polar orthorhombic (Pca21) ZrO2 with Ge on 6.25% of the cation sites, epitaxially strained to the (001) plane of the polar phase at +3% biaxial strain, in its own lowest-energy orientation, single Zr30Ge2O64 SQS; DFT-r2SCAN (remark: not checked against measurements); energy relative to the monoclinic film 63.4 meV per formula unit